Calculated properties

Compound & Space group & System & Theory & Remark & Result \\
\hline
the third transition state in the aqueous cleavage of the In-O bond of In(OH)2(H2O)-OIn(OH)2(H2O) (a cluster model of In2O3) by H3PO4 & - & 3 further explicit waters, etchant at 1 mol/L, a path on which the metal first binds the new group; at this point: In-O breaks & ωB97M-V/SMD//B3LYP-D4 & - & Wiberg bond order (WBO) of the indium–oxygen bond to the leaving group 0.06; intrinsic atomic orbital (IAO) charge on the In center 1.59 e; IAO atomic charge on the departing O atom -0.90 e \\
β-Ga2O3 (C2/m) with Mn on 8.33% of the Ga sites (3.2×10²¹ cm⁻³) & - & periodic array of neutral dopants, site beside 6 O, at the undoped r2SCAN lattice, site symmetry m, no spin-orbit coupling & TASK on r²SCAN geometries & not checked against measurements; another form is close in energy, and other methods may prefer it & fraction of the conduction band edge state on manganese 1.3 %; difference in conduction band edge energy between spin channels (minority minus majority) 0.059 eV \\
IGZO & P2/m & oxygen interstitial next to a tungsten dopant on an indium site ($\mathrm{O_{i}}$–$\mathrm{W_{In}}$), with its cations ordered, on the In site with 6 O neighbours at a mean 2.19 Å, net spin 1 μB at charge +2 and 0 μB at charge +1, in a metastable form at charge +2 & r2SCAN & one charge is never the lowest (negative U); one charge would lose its carrier to a band; from an extrapolated curve; such values missed their lab check & ΔE$_{rel}$ at q = +2, initial geometry q = +1 0.86 eV; dimensionless Huang–Rhys coupling constant S for the defect relaxing in charge state +2 from its charge +1 geometry 45 \\
InAs (110) surface, otherwise clean & - & reaction Ga(C2H5)2* → GaC2H5* + H* + C2H4(g) (β-hydride elimination; the group's β H atom goes to a surface In atom that is bonded to its site) at two bonded surface atoms (In-H and As-Ga(C2H5)2), 1.57 nm² cell & HSE06-D3(BJ)//r²SCAN+rVV10 & not checked against measurements & activation energy E$_{a}$ 1.91 eV; backward barrier from the adsorbed products 0.80 eV \\
orthorhombic tantalum(V) nitride & - & palladium dopant on a tantalum site ($\mathrm{Pd_{Ta}}$), on the 4c site with 6 N neighbours at a mean 2.08 Å & DD-RSH-CAM & less sure for a partly filled d or f shell & ε(3+/2-) − E$_{v}$ 1.50 eV; E$_{c}$ − ε(3+/2-) 0.81 eV \\
Si-N bond breaking by F⁻(aq) in SiCN modeled as a SiF$_{3}$-NHCH$_{3}$ cluster & - & 3 further explicit waters, etchant at 1 mol/L, associative path & ωB97M-V/C-PCM//B3LYP-D4 & this method missed its lab check & free energy of the pre-reaction complex with respect to the isolated reactants at 25 °C 30.8 kJ mol⁻¹; ΔG for forming the first intermediate, an adduct, from the separate reactants at 25 °C -30.9 kJ mol⁻¹; ΔG(separated reactants → adduct Int2) at 25 °C 5.6 kJ mol⁻¹; ΔG(separated reactants → adduct IM3) at 25 °C -80.9 kJ mol⁻¹; fourth transition-state free energy with respect to infinitely separated reactants (silicon–nitrogen bond cleavage, 25 °C) -40.6 kJ mol⁻¹; G(product complex) − G(separated reactants) at 25 °C -78.9 kJ mol⁻¹ \\
thermally activated atomic layer deposition of Ir on iridium (211) from Ir(hexafluoroacetylacetonato)(CO)$_{2}$, O$_{3}$ and H$_{2}$ dosed in that order & - & doses: 10 Pa for 2 s then 100 Pa for 10 s then 100 Pa for 10 s, with 5 s purges, hfac: hexafluoroacetylacetonate & a mean-field microkinetic model on optB88-vdW//rev-vdW-DF2 (worse than guessing on published processes) & this model missed its lab check; every site acts as a step edge in the model; the precursor already loosens a ligand as it lands; the model has no sink for the precursor's carbon, so any that stays limits growth; no sign that the precursor is stable; near this end, the outcome rests on a by-product's vapour pressure, which is very unsure & atomic layer deposition window, upper temperature (scanned 50–400 °C) 400 °C \\
the aqueous conversion of [Zr(C3H2O4)2(OH)(H2O)2]⁻ (pentagonal bipyramidal, singlet, ligand bound by 4 carboxyl O) to [Zr(C3H2O4)2(OH)(H2O)]⁻ (octahedral, singlet, ligand bound by 4 carboxyl O) & - & balanced by liquid water; ligand, in any protonation state: malonate & ωB97M-V/SMD//B3LYP-D4 with 12 explicit outer waters and a learned potential's vibrations & not checked against measurements; unsure by about 10 kJ/mol & standard Gibbs energy change (ΔG°, 25 °C) 24.0 kJ mol⁻¹ \\
the reaction Ni(tmeda)Cl2* → Ni(CH3N(CH2)CH2CH2N(CH3)CH3)Cl2* + H* on Ni/Si-terminated NiSi(111) precovered with 2.6 H per nm² & - & 1.54 nm² cell, tmeda: tetramethylethylenediamine & harmonic transition-state theory on r²SCAN+rVV10//rev-vdW-DF2 & the same calculation in rev-vdW-DF2 missed its lab check on clean surfaces' barriers; only an estimate, as no saddle converged; may be too fast, as any rise to the separated fragments isn't counted; may be bound too weakly, as this method favours another spin & log10 of the reactive sticking coefficient at 300 °C, neglecting site blocking by the layer -10.5 \\
solid Re(C5HMe4)O3 (C5HMe4 has SMILES Cc1c(C)c(C)[cH-]c1C) & - & molecular crystal, space group P21/c & rev-vdW-DF2 & this method missed its lab check on differences between like compounds & zero-point energy contribution to the sublimation enthalpy -3.9 kJ mol⁻¹ \\
adjacent Nb_W–O_Se complex in free-standing monolayer 2H-WSe$_{2}$ & - & - & rev-vdW-DF2 & a carrier spreads over the cell; such values missed their lab check & ε(0/-) − E$_{v}$ 0.42 eV; E$_{c}$ − ε(0/-) 1.18 eV; ε(0/-1) vs. vacuum -4.90 eV \\
adsorbate-free Si(001)-(2x1) & - & band of the bend of SiH bonded to Ge and two Si (2 modes per cell) at the reacting site after the step SiH3Cl(g) → SiH2Cl* + H* (at the two atoms of one dimer (bare Si and bare Ge)), 2.4 nm² cell & PBEsol & the product may have lower forms & harmonic band position averaged over modes with intensities as weights 571 cm⁻¹ \\
ZrCp2Cl2 adsorbed on Al-terminated D023-ZrAl3(110) & - & - & optB88-vdW//rev-vdW-DF2 & the same calculation in rev-vdW-DF2 missed its lab check & adsorption energy ΔE$_{ads}$ (exothermic negative) -1.10 eV; ΔE$_{form}$ (ref. Zr(s), CH$_{4}$(g), HCl(g), H$_{2}$(g)) 5.20 eV \\
Hf(NH$_{3}$)I$_{4}$* dissociation into HfI$_{4}$* and NH$_{3}$* on the Hf/N-terminated HfN(100) surface & - & - & rev-vdW-DF2 & this method puts whole depositions too far uphill & surface reaction energy ΔE, each adsorbate in its own cell -0.07 eV \\
the gas-phase reaction CuCp(PH3) → CuCp + PH3 & - & - & a collision-limit estimate on PBE0-D3(BJ) & not checked against measurements & log10 of the upper limit to the high-pressure-limit rate constant (s⁻¹) at 200 °C -2.4; log10 of the upper limit to the high-pressure-limit rate constant (s⁻¹) at 300 °C 1.1; log10 of the upper limit to the high-pressure-limit rate constant (s⁻¹) at 400 °C 3.5 \\
rhenium-doped R3m InGaZnO$_{4}$ with a dopant concentration of 1.4×10²¹ cm⁻³ (11.1% of the gallium sites) & - & crystal with Ga and Zn in separate layers, periodic array of neutral dopants, at the undoped r2SCAN lattice, site symmetry m, no spin-orbit coupling & HSE06 on r²SCAN geometries & not checked against measurements & calculated bandgap of the undoped material 2.995 eV \\
unterminated 4H-SiC(11$\bar{2}$0) surface & - & surface Si atom (bonded to 3 C, and to O of the adsorbate; level with the adsorbate-free surface's top heavy atom) beside reacted EtOH (split into C2H5O (on Si) and H (on C)), coverage 0.93 per nm² & r²SCAN on r²SCAN+rVV10 geometries & other products may be lower & initial-state Bader charge of Si (no core hole) 2.90 e; q$_{Bader}$(Si) with the core hole (hole charge included) 2.27 e \\
beta-Si3N4 & P63/m & B on Si's site next to Ge on Si's site, in its lowest form at each charge & HSE06 & not checked against measurements & lowest principal value of the force dipole tensor at defect charge q = -1, Fermi level at the top of the valence band (positive when it dilates the crystal) -5.7 eV; middle eigenvalue of the elastic dipole tensor, charge state -1, E$_{F}$ at the valence band maximum (positive for lattice expansion) -4.6 eV; largest principal elastic dipole component, q = -1, Fermi level referenced to and set at the VBM (positive sign for lattice dilation) -4.4 eV \\
chd adsorbed on Ru(0001) precovered with 1.3 cod per nm² & - & 1.59 nm² cell, chd: 1,3-cyclohexadiene, cod: 1,5-cyclooctadiene & rev-vdW-DF2 & this method missed its lab check on clean surfaces; an adsorbed state may be short-lived & adsorption energy ΔE$_{ads}$ (exothermic negative) -2.04 eV \\
1.5 S-for-O substitutions per nm² on initially bare bixbyite Y$_{2}$O$_{3}$(111) & - & 1.94 nm² cell & HSE06//r²SCAN+rVV10 & - & ΔE$_{vac}$ vs. the unmodified surface (referenced to the potential deep in the slab) 1.01 eV \\
inverse spinel zinc orthostannate & P4$_{1}$22 & molybdenum dopant on a zinc site ($\mathrm{Mo_{Zn}}$), on the 4a site with 6 O neighbours at a mean 2.13 Å & HSE06 & a lower state may be missing & luminescence band width at room temperature for capture of an electron by the defect with charge +3 0.68 eV \\
pristine monoclinic HfO$_{2}$($\bar{1}$11) & - & one impact of a neutral 35 eV Ar atom, incident along the normal, aimed at a point 0.1 Å from the highest Hf atom, on a line that passes 1.69 Å from O at the top and 0.10 Å from Hf 0.9 Å below the top, slab at 0 K & r²SCAN molecular dynamics & the total energy wasn't well conserved; one trajectory, not a mean & highest recoil energy among the slab's oxygen atoms 2.76 eV; highest recoil energy among the slab's hafnium atoms 16.43 eV \\
layer-doped Pca21 HfO$_{2}$ (La cation fraction 12.5%, adjacent cation planes parallel to the ab plane filled in succession, charge compensated by vacancies on 3.12% of the O sublattice) & - & stress-free, Hf28La4O62 cell & r²SCAN+rVV10 & the polar phase is strongly distorted & effective coordination number of La 7.4; average length of bonds to La 2.447 Å; effective coordination number of Hf 6.5; average length of bonds to Hf 2.127 Å; effective coordination number of O 3.2; average length of bonds to O 2.139 Å \\
diniobium nitride & P$\bar{3}$1m & Sb impurity, rich limits set by the pure elements or spontaneous vacancies, ignoring other compounds & r2SCAN & not checked against measurements; a lower, disordered structure isn't counted; this route is in doubt & Q$_{int}$ (equilibrium, Nb-rich, from the most stable site) 5.03 eV; Q$_{int}$ (equilibrium, N-rich, from the most stable site) 6.61 eV \\
a-InGaZnO (In:Ga:Zn = 2:3:1) & - & O atom (bonded to 1 In, 1 Ga and 2 Zn at 1.85 to 2.30 Å), defect-free, quenched sample 5 & r²SCAN with semicore states & such values missed their lab check; a learned potential made the glass & ¹⁷O C_Q 3.21 MHz \\
N on O's site near the interface of amorphous HfO2 on amorphous In2O3 & - & 0.6 Å into the amorphous In2O3 from interface 1 & TASK & one site in one model; a metastable level in HSE06; the glass itself may hold the carrier; includes a wider rearrangement of the stack; the same calculation in HSE06 missed its lab check & defect level (+4/+3) above E$_{V}$ of a-In$_{2}$O$_{3}$ 1.26 eV; defect level (+3/+2) above E$_{V}$ of a-In$_{2}$O$_{3}$ 1.50 eV; defect level (+1/0) above E$_{V}$ of a-In$_{2}$O$_{3}$ 0.82 eV \\
Mg1 Se2 Zn1 & P$\bar{4}$m2 & germanium dopant on a selenium site ($\mathrm{Ge_{Se}}$), an ordered alloy & HSE06 & - & ZPL for capture of a valence-band hole (initial charge state -1) 1.91 eV; Franck–Condon relaxation energy on hole trapping by the -1 charge state 0.54 eV; mean phonon energy ħω for hole capture at q = -1 26 meV; lower bound on the HR factor for hole capture at charge -1 21.0; classical barrier for nonradiative hole capture in charge state -1 0.86 eV; PL band maximum ħω_max for radiative capture of a VBM hole in charge state -1 1.37 eV \\
clean GaAs(110) & - & etch step *GaF2 + HF(g) → *GaF2-F + H (on 1 As), where F is shared with Ga (HF splitting its H-F bond; once the site has reacted with 2 HF), 1.35 nm² cell & RPBE//r²SCAN+rVV10 & not checked against measurements & reactant adsorption energy (negative if bound) -0.32 eV; reaction energy from separated reactants to product -0.33 eV \\
(101) face of alpha-cristobalite SiO$_{2}$ carrying 4.9 hydroxyls per square nanometre as single silanols & - & Cl atom (in Cl3V; bonded to V) of the adsorbed product of the step O-H* + VCl4 → O-VCl3* + HCl, coverage 0.61 per nm² & r²SCAN+rVV10 & the product may have lower forms & Cl–V bond length 2.19 Å; height z (z = 0 at the top heavy atom of the adsorbate-free surface) 2.4 Å \\
(111)-oriented germanium in which every top surface atom carries one H atom & - & etch step (*Ge)SiI3 + H(g) → *Ge• + SiHI3(g) (H• breaking the last Si-Ge back bond, from the Si side), 1.25 nm² cell & r²SCAN+rVV10 & - & difference in outward supercell dipole between the transition state and the starting surface (TS minus surface) -0.28 e Å; Hirshfeld partial charge on the reacting germanium in the transition state 0.02 e; Hirshfeld partial charge on the reacting silicon in the transition state 0.16 e; Hirshfeld partial charge on the reacting hydrogen in the transition state -0.09 e; change in perpendicular dipole moment per cell from the starting surface to the end of the step (positive towards the vacuum, any evolved gas removed) 0.12 e Å \\
zircon-type hafnium silicate & - & manganese dopant on a hafnium site ($\mathrm{Mn_{Hf}}$), net spin 4 μB at charge -1 and 5 μB at charge -2 & HISS & this method missed its lab check & ε(-/2-) − E$_{v}$ 3.32 eV; E$_{c}$ − ε(-/2-) 4.89 eV \\
a-InGaZnO (In:Ga:Zn = 2:1:2) & - & O atom (bonded to 2 In and 1 Ga; 2.62 Å from the defect) at interstitial H (charge -1; as H on metal; nearest metals In at 1.8 Å, In at 2.2 Å, Ga at 2.7 Å, Zn at 2.8 Å and Ga at 2.9 Å) & r2SCAN & not checked against measurements; a learned potential made the glass; usually not the lowest form at this charge; without the cell's charged background, about 0.2 eV higher per unit of positive charge; with the core hole its sign may differ & initial-state O 1s core-level shift (CLS) from the mean O binding energy in the defect-free film -0.13 eV; initial-state O 1s core-level binding energy shift relative to the same atom in the defect-free structure -0.11 eV \\